DFT results

C2Cl16Si6 in P-1, under an applied pressure of 3 GPa / HSE06+D3 / me* 1.04 m₀